First-principles data

| compound | space group | case | method | remark | result |
|---|---|---|---|---|---|
| OH on clean Re(0001) | - | molecularly adsorbed at 0.95 per nm² | RPBE | - | shortest O_ads–Re_surf bond distance 2.19 Å |
| clean (110) surface of molybdenum | - | Hf atom (bonded to 3 N and C, and to 3 Mo of the surface) of intact adsorbed HfCp(NMe2)3, adsorbate coverage of 0.89 per nm² | r2SCAN+rVV10 | partly dissociated, with a bond stretched by over 18% | distance from Hf to its nearest bonded N neighbour 2.04 Å; maximum Hf–N bond length 2.24 Å; bond length d(Hf-C) 2.88 Å; smallest r(Hf–Mo) to a substrate atom 3.03 Å; maximum bond length r$_{max}$(Hf–Mo_surf) 3.23 Å; height relative to the topmost heavy atom of the surface before adsorption 2.6 Å |
| FeCl2(10-14) | - | reaction Fe* + TMEDA(g) → Fe(TMEDA)* (TMEDA = tetramethylethylenediamine) at a top Fe atom (originally bonded to 5 Cl), 1.50 nm² cell | r2SCAN+rVV10 | not checked against measurements | reaction energy of the ligand's uptake -1.61 eV |
| nitrogen on the oxygen site near the interface of a-HfO$_2$ on a-InGaZn$_4$O$_7$ | - | z = 0.5 Å into amorphous InGaZn$_4$O$_7$, with z = 0 at interface 1 | r2SCAN | one site in one model; a metastable level in HSE06; the glass itself may hold the carrier; its depth differs with its charge; the same calculation in HSE06 missed its lab check | thermodynamic transition level ε(+2/+1) relative to the valence band maximum of amorphous InGaZn$_4$O$_7$ 0.66 eV |
| reaction in which peracetic acid oxidizes the Ge–Si bond of the SiGe model cluster Ge(SiH$_3$)(OH)F–SiH$_3$ in water | - | 3 additional explicit water molecules, 1 M etchant, stepwise oxidation | ωB97M-V/SMD//B3LYP-D4 | this method missed its lab check; ωB97M-V's barriers for Ge and SiGe are far above those from measured etch rates | free energy of activation ΔG$_{act}$ (25 °C, max. rise from reactants or any prior minimum) 68.6 kJ mol⁻¹; log10 k (Eyring, per bond, k in s⁻¹, 25 °C, 1 M etchant) 0.8; common logarithm of the per-bond second-order rate constant k$_2$ in L mol⁻¹ s⁻¹ (Eyring theory, 25 °C, infinite dilution) 0.8 |
| InMe3 adsorbed on fluorinated bixbyite Y2O3(111), with 9.3 F per nm² | - | molecularly adsorbed at 0.52 per nm² | ωB97M-V//r2SCAN+rVV10 | not checked against measurements; one of several forms of this termination | E$_{ad}$ (negative values indicate attraction to the surface) -1.41 eV |
| zinc-blende SiGe | F-43m, cubic | iron-on-silicon substitution (Fe$_\text{Si}$), an ordered alloy, charge -2, spin 2, about Td symmetry, nucleus: Ge with 4 Si at 2.40 Å, 9.09 Å from the atom with the most spin, mean of 12 alike | HSE06 | - | site spin magnetisation (Voronoi-cell integration) -0.002 electrons; local s-channel spin population (PAW-sphere projection) -0.001 electrons; p contribution to the site's PAW-sphere spin magnetisation 0.001 electrons |
| H-covered Ge(110) with one adatom bound to each topmost Ge | - | etch step (*Ge)(*GeH)Ge(OH)2 + H2O(g) → (*Ge)Ge(OH)3 + *GeH2 (H2O breaking the Ge-Ge chain bond; once the site has reacted with 1 H2O), A$_{cell}$ = 1.36 nm² | transition-state theory on HSE06-D3(BJ)//r2SCAN+rVV10 | r2SCAN+rVV10 missed its lab check on barriers | log10(r/s⁻¹) for barrier crossing per vacant site from the gas at 1 Torr and 25 °C -20.0; log10(r/s⁻¹) for barrier crossing per vacant site from the gas at 1 Torr and 250 °C -10.5; log10(r/s⁻¹) for barrier crossing per vacant site from the gas at 1 Torr and 600 °C -5.3; log10(k/s⁻¹) for barrier crossing from the adsorbed state at 25 °C -16.4; log10(k/s⁻¹) for barrier crossing from the adsorbed state at 250 °C -4.1; log10(k/s⁻¹) for barrier crossing from the adsorbed state at 600 °C 2.4 |
| hexagonal NbSi$_2$ (niobium silicide) | P6$_2$22, hexagonal | C40-type, sheared along [-12-10] on the (0001) plane, remaining stresses relaxed to zero | RPBE | - | shear stress (true) at 1.4% applied shear strain 1.83 GPa; shear stress (true) at 3.5% applied shear strain 4.55 GPa; shear stress (true) at 7% applied shear strain 8.96 GPa; shear stress (true) at 10.5% applied shear strain 13.1 GPa; shear stress (true) at 14% applied shear strain 16.6 GPa; shear stress (true) at 17.5% applied shear strain 19.2 GPa |
| the reaction Si2H6* → SiH3SiH2* + H* on Si-terminated TaSi2(10-12) precovered with 7.9 CH3 per nm² | - | 1.53 nm² cell | harmonic transition-state theory on RPBE//rev-vdW-DF2 | the layer has a lower arrangement that the search missed; the layer rearranges into a higher form than its reference, and a lower one may exist; the barrier may be too low, as DFT didn't follow the whole path; any barrier to entering the layer is left out | log10 of the reactive sticking probability at 300 °C, assuming no blocking by the layer -16.2 |
| the aqueous cleavage of the Ge-Ge bond of GeH3-GeH3 (a cluster model of germanium) by F⁻ with NH4⁺ | - | 3 further explicit waters, etchant at 1 mol/L, its parts already together, direct path with no adduct | ωB97M-V/SMD//B3LYP-D4 | this method missed its lab check; no saddle was found, so a constrained structure stands in for it | electronic energy of the first transition state relative to the separated reactants (Ge-F forms and Ge-Ge breaks) 92.4 kJ/mol; second-transition-state electronic energy ΔE measured from the isolated reactants (Ge–O bond making) 93.3 kJ mol⁻¹ |
| 3L InSe (AbbA/BaaB/AbbA) | - | site letters run upward through the stack, cations lowercase and anions uppercase | rev-vdW-DF2 | not checked against measurements; sensitive to the choice of valence shells | interlayer binding energy per van der Waals gap 15.51 meV Å⁻² |
| monoclinic Ga$_2$O$_3$ | - | vacancy–carbon defect pair (V$_\text{O}$–C$_\text{O}$), 4-fold Ga-coordinated O site (mean distance 2.01 Å) and 3-fold Ga-coordinated O site (mean distance 1.87 Å), total magnetic moment 1 μB for q = -1 and 0 μB for q = -2, metastable configuration for q = -1 | HSE06 | one charge is never the lowest (negative U); the carrier changes its orbital on the way; such barriers missed their lab check, and real ones can be far lower | electron capture barrier E$_b$ (classical, CCD, initial charge state q = -1) 0.00 eV; E$_b$ (Marcus), electron capture, q = -1 0.00 eV |
| gas-phase dissociation LaEt2(NH2) → LaEt2 + NH2 | - | - | PBE0-D3(BJ)//ωB97X-D3(BJ) | not checked against measurements | BDE(0 K) 3.94 eV |
| the gas-phase reaction Mg(Me-amd)2 → Mg(Me-amd) + Me-amd | - | Me-amd: N,N'-dimethylacetamidinato | a collision-limit estimate on CCSD(T)//PBE0-D3(BJ) | not checked against measurements; the program warned about an electronic state | log10 of the upper-bound first-order rate constant (s⁻¹) in the high-pressure limit at 200 °C -27.4; log10 of the upper-bound first-order rate constant (s⁻¹) in the high-pressure limit at 300 °C -19.0; log10 of the upper-bound first-order rate constant (s⁻¹) in the high-pressure limit at 400 °C -13.1 |
| (NH$_2$ + H)/Si(100)-(2×1) (one pair on each dimer, every NH$_2$ on the same side of the row) | - | etch step (*Si)2(*SiH)Si(NH2) + HCl(g) → (*Si)2(*SiH)SiCl + NH3(g) (HCl replacing NH2), A$_{cell}$ = 1.18 nm² | rev-vdW-DF2//r2SCAN+rVV10 | r2SCAN+rVV10 missed its lab check on barriers; a higher saddle may lie on the way; a proton is already shared or passed in the adsorbed state; the saddle covers only a later part of the step | barrier height ΔE‡ above the adsorbed pre-reaction complex 0.39 eV |
| aqueous cleavage of the Si-O bond of Si(CH=CH2)(CH3)2-OSiH3 (a cluster model of a silylated oxide or low-k film) by water | - | alternative associative route rather than the lowest found, in neat water with 3 additional explicit waters | r2SCAN-D4/SMD//B3LYP-D4 | this method missed its lab check | free energy of activation ΔG$_{act}$ (25 °C, max. rise from reactants or any prior minimum) 127.4 kJ mol⁻¹ |
| transfer of one oxygen atom from HCHO* to the surface, leaving CH$_2$*, on Rh(111) initially covered with 1.9 Cp rings/nm² | - | slab cell with a surface area of 1.57 nm² | harmonic transition-state theory on RPBE//rev-vdW-DF2 | any barrier to entering the layer is left out | log10 of the reactive sticking probability at 300 °C, assuming no blocking by the layer -11.6 |
| pseudomorphic Al0.25Ga0.75N on GaN(0001) | - | Ga atom (bonded to 1 H at 1.84 Å and 4 N at 1.97 to 2.04 Å; bonded to the added H; 4.2 Å into the Al0.25Ga0.75N from the interface at the Ga face (0001) of GaN) at interstitial H (charge -1; 4.8 Å into the Al0.25Ga0.75N from the interface at the Ga face (0001) of GaN) in a stack | PBEsol ΔSCF on HSE06 geometries | atoms' shifts narrowly missed their lab check; one small model of the interface; the alloy is an ordered stand-in | defect-induced shift in the Ga 2p binding energy of the same atom -0.67 eV; Ga 2p binding-energy shift excluding final-state screening, vs. the same atom with no defect -0.66 eV; core-hole screening contribution to the Ga 2p shift with respect to the same atom in the absence of the defect -0.01 eV |
| c-In$_2$O$_3$ | - | ruthenium-on-indium substitution (Ru$_\text{In}$), charge +1, spin 1, on the In site with 6 O at a mean 2.18 Å, about Ci symmetry | HSE06 | - | integrated spin density summed over all In sites 0.04 electrons; integrated spin density summed over all O sites 0.33 electrons; integrated spin density summed over all Ru sites 1.63 electrons |
| a-Si$_3$N$_4$ surface model with 4.3 NH$_2$ sites and 4.3 NH sites per nm² | - | etch step (*N)2Si(OH)2 + H2O(g) + H2O(g) → (*N)Si(OH)3 + *NH + H2O(g) (H2O breaking the Si-N back bond, with a second H2O as the proton's relay; once the site has reacted with 1 H2O), 1.16 nm² slab cell, reaction at the Si with starting bonds of 1.63 and 1.66 Å to O and 1.75 and 1.79 Å to N, of which the 1.75 Å one is cleaved | r2SCAN+rVV10 | not checked against measurements; one patch of a glass that a learned potential made; one site of one small amorphous model; the surface is metastable, as it has a lower form | combined adsorption energy E$_{ads}$ of both molecules in the pre-reaction complex (negative if favourable) -1.30 eV; net energy change from separated reactants to separated products at the best site located -1.30 eV |
| amorphous multicomponent oxide with In, Ga and Zn cations in a mole ratio of 1:3:2 | - | In atom (bonded to 6 O; 3.98 Å from the defect) at an O vacancy (charge +2; the missing O was bonded to 1 In and 2 Ga; nearest metals In at 2.2 Å, Ga at 2.4 Å, Ga at 2.8 Å, Ga at 2.9 Å and Zn at 3.0 Å) | LAK on r2SCAN geometries | such values missed their lab check, which had only other elements; a learned potential made the glass | C_Q (e²qQ/h) of ¹¹⁵In -179 MHz |
| w-AlN | - | magnesium–calcium defect pair (Mg$_\text{Al}$–Ca$_\text{Al}$), charge +1, spin 3/2, about Cs symmetry, nucleus: Ca with 5 N at 2.20 to 2.75 Å, part of the defect, 2.2 Å from the atom with the most spin | HSE06 | a state with opposed spins is lower; the ground state is unsure | quadrupole coupling constant e²qQ/h of ⁴³Ca 3.96 MHz; asymmetry parameter η 0.37; site spin magnetisation (Voronoi-cell integration) 0.142 electrons; local s-channel spin population (PAW-sphere projection) 0.032 electrons; p contribution to the site's PAW-sphere spin magnetisation 0.027 electrons; d-projected spin magnetization within the atom's PAW sphere 0.100 electrons |
| elementary step CH$_3$CH$_2$I* → CH$_3$CHI* + H* on CO-covered Ru(0001) with 9.8 preadsorbed CO per nm² | - | slab cell with a surface area of 1.02 nm² | r2SCAN+rVV10//rev-vdW-DF2 | the same calculation in rev-vdW-DF2 missed its lab check on clean surfaces' barriers; any barrier to entering the layer is left out; further bonds break past the saddle | transition-state energy referenced to the vapour-phase reactant -0.39 eV |
| cubic Au-Al compound AuAl$_2$ | Fm-3m, cubic | potassium diffusing by the vacancy mechanism, on the Al sublattice, in a pair with one Al vacancy | r2SCAN | not checked against measurements; activation energies built on it missed their lab check | migration barrier in all three dimensions 1.22 eV |
| H interstitial near the interface of pseudomorphic Al$_{0.25}$Ga$_{0.75}$As with GaAs(001) | - | depth 5.7 Å in GaAs from interface 1, 1 As + 1 Ga neighbours for q = +1, 1 Ga for q = -1 | r2SCAN | one site in one model; its depth differs with its charge; the same calculation in HSE06 missed its lab check | disproportionation energy U_eff for 2 D^q → D^(q+1) + D^(q−1), q = 0 -0.73 eV |
| α-Al$_2$O$_3$(0001) slab with a fluorinated surface holding 10.2 F per nm² | - | reaction Al(OiPr)3* → Al vacancy + Al(OiPr)3(g) at a top Al atom (originally bonded to 3 F and 3 O), surface: rebuilt, cell area: 1.37 nm² | r2SCAN+rVV10 | not checked against measurements; the surface has many rebuilt forms, and lower ones may exist | E$_{des}$ of the etch product 7.35 eV |
| amorphous SiO$_2$ on an amorphous InGaZnO$_4$ substrate (structural model 2) | - | Zn atom (bonded to 4 O at 1.93 to 2.15 Å; 3.7 Å from the defect's centre; 1.1 Å into the amorphous InGaZnO4 from the interface) at an O vacancy with added H (charge +3; 2.4 Å into the amorphous InGaZnO4 from the interface) in a stack | PBEsol ΔSCF on HSE06 geometries | atoms' shifts narrowly missed their lab check; one small model of the interface; includes a wider rearrangement of the stack; an unsure alignment; atoms move off their sites; the passivant doesn't stay bonded at the defect | E$_B$ − ⟨E$_B$⟩ for Zn 2p (average taken inside the amorphous InGaZnO$_4$ without the defect) 0.43 eV; Zn 2p core-level shift in the initial-state approximation, relative to the average for atoms inside the amorphous InGaZnO$_4$ in the absence of the defect 0.21 eV; Zn 2p binding energy shift arising from final-state effects, relative to the average line inside the amorphous InGaZnO$_4$ in the absence of the defect 0.22 eV |
| gaseous butyrolactone | - | name: γ-butyrolactone | G0W0@ωB97X-D3(BJ)//ωB97X-D3(BJ) | - | binding energy of occupied level 7, counted from the highest, with levels of like energy grouped 15.0 eV; binding energy of occupied level 8, counted from the highest, with levels of like energy grouped 15.5 eV; binding energy of occupied level 9, counted from the highest, with levels of like energy grouped 15.9 eV; binding energy of occupied level 10, counted from the highest, with levels of like energy grouped 17.3 eV; binding energy of occupied level 11, counted from the highest, with levels of like energy grouped 17.9 eV; binding energy of occupied level 12, counted from the highest, with levels of like energy grouped 19.0 eV |
| rhombohedral YOF | R-3m | interstitial Au | r2SCAN with HSE06 band edges | a lower state may be missing; the guest may have taken a host atom's site; spin-orbit coupling matters here, and is left out; less sure for a partly filled d or f shell; the host's gap may be too narrow | trap level E$_t$ − E$_v$ (-/+) 4.20 eV; trap depth E$_c$ − E$_t$ (-/+) 2.44 eV |
| bare monoclinic ZrO2(-111) | - | surface Zr atom (bonded to 6 O, and to F of the adsorbate; 0.8 Å below the adsorbate-free surface's top heavy atom; one of 2 alike) beside reacted CF2 (split into CF (on O and Zr) and F (on Zr)), coverage 0.75 per nm² | PBEsol ΔSCF on r2SCAN+rVV10 geometries | its lab check passed, but had no case like this; other products may be lower; less sure for a transition metal in a compound | Zr 3d5/2 core-level shift with respect to the substrate line 0.01 eV |
| clean anatase TiO$_2$(101) | - | C atom (bonded to 2 C and F; one of 2 alike) of intact adsorbed hexafluorobutadiene, adsorbate coverage of 0.86 per nm² | r2SCAN ΔSCF on r2SCAN+rVV10 geometries | its lab check passed, but had no case like this; at best metastable, as a reacted form is lower | C 1s binding energy (referenced to the vacuum level of the adsorbate-free surface, calibrated to one measured line) 293.51 eV |